First-principles data

Q: What does DFT (r2SCAN) give for Fe4Pt5Zn (P4/mmm)?
A: The real part of the dielectric constant at a wavelength of 633 nm is 1.3 and the Im(ε) at 633 nm is 26.

Q: What does DFT (r2SCAN) give for La2Ir2Sn (Immm)?
A: The real part of the dielectric constant at a wavelength of 633 nm is 1.5 and the Im(ε) at 633 nm is 15.

Task: estimate the r2SCAN+rVV10 result for SrZrSb2 (R-3m).
Answer: real part of the dielectric constant at a wavelength of 633 nm 2.4 and Im(ε) at 633 nm 7.1

Task: estimate the DFT (r2SCAN) result for Sr2Mg3Pd4 (Cmce).
Answer: real part of the dielectric constant at a wavelength of 633 nm -7.8 and Im(ε) at 633 nm 11